Relaxed structures from a DFT study of one impact of a neutral 25 eV Ne atom on fluorinated monoclinic HfO2(-111), with 18.3 F per nm²; incident along the normal, aimed at a point 0.1 Å from the highest Hf atom, on a line that passes 0.54 Å from F 1.8 Å above the top and 0.10 Å from Hf at the top

They can include metastable forms, forms that only their symmetry keeps from distorting, and reference structures, such as a clean host or a free molecule. Many lattices were held, and may come from another functional. Learned potentials proposed many of the starting structures, and made any amorphous part.

A slab after an impact (48 F, 36 Hf and 48 O atoms), relaxed in r2SCAN with the first 45 atoms held:
132
Lattice="11.8704 0 0 -4.9449 11.0328 0 0 0 24.8" pbc="T T F"
F 9.338 1.95 2.002
F 3.736 5.632 2
F -1.868 9.308 2
F 6.496 1.331 2.55
F 0.893 5.012 2.549
F 7.156 8.689 2.55
F 2.478 2.905 2.79
F 8.741 6.584 2.793
F 3.136 10.257 2.793
F -0.059 2.375 2.91
F 6.208 6.051 2.912
F 0.603 9.726 2.913
F 7.902 3.656 3.112
F 2.297 7.333 3.113
F -3.308 11.009 3.113
F 10.588 0.273 3.436
F 4.982 3.952 3.436
F -0.624 7.63 3.437
O 4.238 0.622 3.831
Hf 9.644 2.478 3.787
O -1.368 4.301 3.831
Hf 4.039 6.155 3.787
O 4.898 7.978 3.832
Hf -1.566 9.832 3.787
Hf 6.326 0.195 4.047
Hf 0.721 3.875 4.045
Hf 6.986 7.552 4.046
Hf 3.796 2.488 4.232
Hf -1.809 6.166 4.234
Hf 4.457 9.844 4.234
F 8.348 0.873 4.5
F 2.743 4.551 4.499
F -2.862 8.229 4.502
Hf 0.484 0.349 4.714
Hf 6.749 4.027 4.713
Hf 1.144 7.705 4.713
F 1.806 2.053 4.871
O 5.873 2.157 4.941
F 8.072 5.729 4.874
O 0.267 5.835 4.941
F 2.467 9.407 4.875
O 6.533 9.512 4.942
O -0.677 2.062 5.205
O 5.588 5.74 5.205
O -0.017 9.419 5.206
O 8.464 3.192 5.419
O 2.907 6.915 5.459
O -2.693 10.595 5.487
O 3.783 2.884 6.187
O -1.75 6.673 6.171
O 4.448 10.28 6.168
O 7.218 7.51 6.417
O 6.6 0.126 6.473
O 1.025 3.861 6.472
O 0.221 0.319 6.797
O 6.47 3.965 6.794
O 0.903 7.621 6.836
O -1.454 4.108 6.946
Hf 5.519 1.96 7.069
Hf -0.131 5.611 7.129
Hf 6.162 9.336 7.05
O 4.245 0.406 7.292
Hf -0.327 2.333 7.284
Hf 5.987 5.983 7.298
Hf 0.399 9.645 7.329
Hf 8.502 3.507 7.444
O 4.889 7.778 7.353
O 4.029 5.351 7.519
Hf 2.942 7.148 7.506
Hf -2.668 10.844 7.541
O 9.64 1.723 7.555
Hf 8.329 0.157 7.74
Hf 2.745 3.785 7.734
Hf -2.884 7.501 7.69
O -1.514 9.062 7.687
O 8.03 5.577 7.983
O -3.919 9.262 8.038
O 7.263 1.935 8.115
O 1.642 1.883 8.159
O 2.469 9.203 8.174
O 1.69 5.571 8.312
O 5.137 10.268 8.599
O 4.528 2.925 8.657
O -1.195 6.53 8.679
F -0.069 3.855 8.989
O 9.183 3.943 9.418
O 6.059 6.082 9.407
O 0.465 9.868 9.478
O 2.929 0.326 9.64
O 3.336 7.233 9.631
O -0.596 1.703 9.693
F 0.898 7.32 9.844
O 8.084 0.123 9.942
O 2.456 3.62 9.933
O -3.231 7.374 9.887
F -4.478 10.699 9.904
Hf 1.551 1.681 10.236
F 6.684 3.613 10.222
Hf 7.881 5.463 10.152
Hf 2.193 9.055 10.275
Hf 10.186 0.043 10.386
F 5.567 1.287 10.413
F 6.358 8.463 10.414
Hf -1.156 7.302 10.527
Hf 4.579 3.305 10.586
Hf 2.1 5.615 10.583
Hf -1.365 3.351 10.729
F -0.166 5.338 10.894
Hf 4.95 7.022 10.978
O -1.96 9.113 11.036
Hf -0.667 10.654 11.009
O 4.109 5.175 11.069
F 4.161 9.206 11.052
O 9.427 1.714 11.375
Hf -3.894 9.258 11.375
F 3.354 1.975 11.539
Hf 7.41 1.526 11.555
F 0.256 8.614 11.622
F 0.45 2.774 11.68
F 8.773 4.067 11.777
F 6.774 6.032 11.75
F -2.186 6.261 11.809
F 2.471 7.436 11.772
F 1.719 10.564 11.791
F 1.643 0.185 11.895
F 6.212 10.392 12.029
F 5.836 2.78 12.228
F 1.804 4.975 12.348
F 4.991 7.451 12.821
F -0.606 11.004 12.879
F 7.913 8.376 13.016
F 7.689 1.26 13.377
